Relaxed structures from a DFT study of these cases:
- a parallel bilayer of GaSe in AbbA BccB stacking; under a vertical pressure of 8 GPa, sites lettered from the bottom, anions in capitals
- a parallel bilayer of GaSe midway between AbbA BccB and AbbA CaaC stacking; under a vertical pressure of 8 GPa, sites lettered from the bottom, anions in capitals
- a parallel bilayer of GaSe in AbbA AbbA stacking; under a vertical pressure of 8 GPa, sites lettered from the bottom, anions in capitals
- a parallel bilayer of GaSe sliding from AbbA BccB to AbbA CaaC stacking; under a vertical pressure of 8 GPa, sites lettered from the bottom, anions in capitals
- a parallel bilayer of GaSe with its upper layer shifted 1/6 of the cell's long diagonal from AbbA AbbA stacking; under a vertical pressure of 8 GPa, sites lettered from the bottom, anions in capitals
- a parallel bilayer of GaSe with its upper layer shifted 5/12 of the cell's long diagonal from AbbA AbbA stacking; under a vertical pressure of 8 GPa, sites lettered from the bottom, anions in capitals

They can include metastable forms, forms that only their symmetry keeps from distorting, and reference structures, such as a clean host or a free molecule. Many lattices were held, and may come from another functional.

A free-standing sheet (4 Ga and 4 Se atoms), relaxed in r2SCAN+rVV10 under a vertical pressure of 8 GPa:
8
Lattice="3.2484 -1.8754 0 3.2484 1.8754 0 0 0 27" pbc="T T F"
Se 0 0 7.302
Ga 2.166 0 8.396
Ga 2.166 0 10.76
Se 0 0 11.868
Se 0 0 15.132
Ga 2.166 0 16.24
Ga 2.166 0 18.604
Se 0 0 19.698

A free-standing sheet (4 Ga and 4 Se atoms), relaxed in r2SCAN+rVV10 with the layers' lateral shift held under a vertical pressure of 8 GPa:
8
Lattice="3.2484 -1.8754 0 3.2484 1.8754 0 0 0 27" pbc="T T F"
Se 0.096 0 7.48
Ga 2.265 0 8.575
Ga 2.078 0 10.933
Se 6.388 0 12.043
Se 1.178 0 14.957
Ga 3.32 0 16.066
Ga 3.165 0 18.426
Se 1 0 19.52

A free-standing sheet (4 Ga and 4 Se atoms), relaxed in r2SCAN+rVV10 under a vertical pressure of 8 GPa:
8
Lattice="3.2484 -1.8754 0 3.2484 1.8754 0 0 0 27" pbc="T T F"
Se 0 0 7.621
Ga 2.166 0 8.714
Ga 2.166 0 11.079
Se 0 0 12.187
Se 2.166 0 14.817
Ga 4.331 0 15.92
Ga 4.331 0 18.284
Se 2.166 0 19.377

A free-standing sheet (4 Ga and 4 Se atoms), relaxed in r2SCAN+rVV10 with the layers' lateral shift held under a vertical pressure of 8 GPa:
8
Lattice="3.2484 -1.8754 0 3.2484 1.8754 0 0 0 27" pbc="T T F"
Se 6.459 0 7.595
Ga 2.127 0 8.689
Ga 2.203 0 11.052
Se 0.039 0 12.161
Se 2.676 0 14.842
Ga 4.855 0 15.947
Ga 4.897 0 18.31
Se 2.731 0 19.404

A free-standing sheet (4 Ga and 4 Se atoms), relaxed in r2SCAN+rVV10 with the layers' lateral shift held under a vertical pressure of 8 GPa:
8
Lattice="3.2484 -1.8754 0 3.2484 1.8754 0 0 0 27" pbc="T T F"
Se 6.488 0 7.568
Ga 2.157 0 8.661
Ga 2.178 0 11.025
Se 0.005 0 12.131
Se 3.253 0 14.869
Ga 5.426 0 15.975
Ga 5.405 0 18.339
Se 3.24 0 19.432

A free-standing sheet (4 Ga and 4 Se atoms), relaxed in rev-vdW-DF2 under a vertical pressure of 8 GPa:
8
Lattice="3.2759 -1.8914 0 3.2759 1.8914 0 0 0 27" pbc="T T F"
Se 0 0 7.291
Ga 2.184 0 8.396
Ga 2.184 0 10.77
Se 0 0 11.895
Se 0 0 15.105
Ga 2.184 0 16.23
Ga 2.184 0 18.604
Se 0 0 19.709

A free-standing sheet (4 Ga and 4 Se atoms), relaxed in rev-vdW-DF2 with the layers' lateral shift held under a vertical pressure of 8 GPa:
8
Lattice="3.2759 -1.8914 0 3.2759 1.8914 0 0 0 27" pbc="T T F"
Se 0.124 0 7.491
Ga 2.313 0 8.597
Ga 2.069 0 10.962
Se 6.413 0 12.09
Se 1.212 0 14.911
Ga 3.369 0 16.036
Ga 3.168 0 18.404
Se 0.986 0 19.51

A free-standing sheet (4 Ga and 4 Se atoms), relaxed in rev-vdW-DF2 under a vertical pressure of 8 GPa:
8
Lattice="3.2759 -1.8914 0 3.2759 1.8914 0 0 0 27" pbc="T T F"
Se 0 0 7.626
Ga 2.184 0 8.732
Ga 2.184 0 11.106
Se 0 0 12.233
Se 2.184 0 14.774
Ga 4.368 0 15.893
Ga 4.368 0 18.266
Se 2.184 0 19.371

A free-standing sheet (4 Ga and 4 Se atoms), relaxed in rev-vdW-DF2 with the layers' lateral shift held under a vertical pressure of 8 GPa:
8
Lattice="3.2759 -1.8914 0 3.2759 1.8914 0 0 0 27" pbc="T T F"
Se 6.505 0 7.602
Ga 2.136 0 8.707
Ga 2.23 0 11.079
Se 0.049 0 12.205
Se 2.692 0 14.799
Ga 4.891 0 15.919
Ga 4.944 0 18.292
Se 2.76 0 19.397

A free-standing sheet (4 Ga and 4 Se atoms), relaxed in rev-vdW-DF2 with the layers' lateral shift held under a vertical pressure of 8 GPa:
8
Lattice="3.2759 -1.8914 0 3.2759 1.8914 0 0 0 27" pbc="T T F"
Se 6.54 0 7.57
Ga 2.171 0 8.675
Ga 2.201 0 11.049
Se 0.008 0 12.173
Se 3.284 0 14.827
Ga 5.477 0 15.951
Ga 5.447 0 18.325
Se 3.264 0 19.43

A free-standing sheet (4 Ga and 4 Se atoms), relaxed in optB86b-vdW under a vertical pressure of 8 GPa:
8
Lattice="3.2677 -1.8866 0 3.2677 1.8866 0 0 0 27" pbc="T T F"
Se 0 0 7.287
Ga 2.178 0 8.396
Ga 2.178 0 10.767
Se 0 0 11.895
Se 0 0 15.105
Ga 2.178 0 16.233
Ga 2.178 0 18.604
Se 0 0 19.713

A free-standing sheet (4 Ga and 4 Se atoms), relaxed in optB86b-vdW with the layers' lateral shift held under a vertical pressure of 8 GPa:
8
Lattice="3.2677 -1.8866 0 3.2677 1.8866 0 0 0 27" pbc="T T F"
Se 0.125 0 7.486
Ga 2.309 0 8.597
Ga 2.062 0 10.958
Se 6.396 0 12.089
Se 1.21 0 14.911
Ga 3.363 0 16.04
Ga 3.158 0 18.404
Se 0.982 0 19.515

A free-standing sheet (4 Ga and 4 Se atoms), relaxed in optB86b-vdW under a vertical pressure of 8 GPa:
8
Lattice="3.2677 -1.8866 0 3.2677 1.8866 0 0 0 27" pbc="T T F"
Se 0 0 7.62
Ga 2.178 0 8.73
Ga 2.178 0 11.101
Se 0 0 12.23
Se 2.178 0 14.776
Ga 4.357 0 15.898
Ga 4.357 0 18.268
Se 2.178 0 19.377

A free-standing sheet (4 Ga and 4 Se atoms), relaxed in optB86b-vdW with the layers' lateral shift held under a vertical pressure of 8 GPa:
8
Lattice="3.2677 -1.8866 0 3.2677 1.8866 0 0 0 27" pbc="T T F"
Se 6.489 0 7.595
Ga 2.13 0 8.705
Ga 2.225 0 11.074
Se 0.049 0 12.203
Se 2.685 0 14.801
Ga 4.878 0 15.924
Ga 4.932 0 18.294
Se 2.754 0 19.403

A free-standing sheet (4 Ga and 4 Se atoms), relaxed in optB86b-vdW with the layers' lateral shift held under a vertical pressure of 8 GPa:
8
Lattice="3.2677 -1.8866 0 3.2677 1.8866 0 0 0 27" pbc="T T F"
Se 6.524 0 7.565
Ga 2.166 0 8.674
Ga 2.195 0 11.044
Se 0.008 0 12.171
Se 3.276 0 14.829
Ga 5.463 0 15.956
Ga 5.433 0 18.326
Se 3.256 0 19.435

A free-standing sheet (4 Ga and 4 Se atoms), relaxed in LDA under a vertical pressure of 8 GPa:
8
Lattice="3.2099 -1.8532 0 3.2099 1.8532 0 0 0 27" pbc="T T F"
Se 0 0 7.358
Ga 2.14 0 8.457
Ga 2.14 0 10.795
Se 0 0 11.914
Se 0 0 15.086
Ga 2.14 0 16.205
Ga 2.14 0 18.543
Se 0 0 19.642

A free-standing sheet (4 Ga and 4 Se atoms), relaxed in LDA with the layers' lateral shift held under a vertical pressure of 8 GPa:
8
Lattice="3.2099 -1.8532 0 3.2099 1.8532 0 0 0 27" pbc="T T F"
Se 0.115 0 7.555
Ga 2.259 0 8.656
Ga 2.033 0 10.985
Se 6.293 0 12.107
Se 1.182 0 14.893
Ga 3.299 0 16.013
Ga 3.109 0 18.345
Se 0.971 0 19.446

A free-standing sheet (4 Ga and 4 Se atoms), relaxed in LDA under a vertical pressure of 8 GPa:
8
Lattice="3.2099 -1.8532 0 3.2099 1.8532 0 0 0 27" pbc="T T F"
Se 0 0 7.699
Ga 2.14 0 8.799
Ga 2.14 0 11.138
Se 0 0 12.259
Se 2.14 0 14.747
Ga 4.28 0 15.861
Ga 4.28 0 18.198
Se 2.14 0 19.298

A free-standing sheet (4 Ga and 4 Se atoms), relaxed in LDA with the layers' lateral shift held under a vertical pressure of 8 GPa:
8
Lattice="3.2099 -1.8532 0 3.2099 1.8532 0 0 0 27" pbc="T T F"
Se 6.374 0 7.673
Ga 2.093 0 8.773
Ga 2.185 0 11.109
Se 0.047 0 12.23
Se 2.64 0 14.774
Ga 4.794 0 15.889
Ga 4.843 0 18.226
Se 2.703 0 19.326

A free-standing sheet (4 Ga and 4 Se atoms), relaxed in LDA with the layers' lateral shift held under a vertical pressure of 8 GPa:
8
Lattice="3.2099 -1.8532 0 3.2099 1.8532 0 0 0 27" pbc="T T F"
Se 6.408 0 7.642
Ga 2.128 0 8.741
Ga 2.156 0 11.079
Se 0.008 0 12.197
Se 3.218 0 14.803
Ga 5.366 0 15.921
Ga 5.338 0 18.259
Se 3.199 0 19.358

A free-standing sheet (4 Ga and 4 Se atoms), relaxed in r2SCAN+rVV10 with the layers' lateral shift held under a vertical pressure of 8 GPa:
8
Lattice="3.2484 -1.8754 0 3.2484 1.8754 0 0 0 27" pbc="T T F"
Se 3.24 1.806 7.537
Ga 2.156 -0.07 8.631
Ga 2.177 0.062 10.992
Se 3.255 -1.797 12.1
Se 3.255 0.391 14.9
Ga 5.425 0.407 16.008
Ga 5.405 0.539 18.369
Se 3.24 0.538 19.463
